Simulation summary

At the DD-PBE0 on HSE06 geometries level, a defect pair of O at the N position and Si at the Al position in 2H-AlN (charge -1, spin 1/2, about Cs symmetry, nucleus: Al with 4 N at 1.87 to 1.91 Å, 5.13 Å from the atom with the most spin, mean of 2 alike) (remark: the isotropic part lacks core polarization) shows a ²⁷Al Fermi contact coupling A_iso of 19.6 MHz and a ²⁷Al dipolar hyperfine coupling b (A∥ = a_iso + 2b) of 0.88 MHz.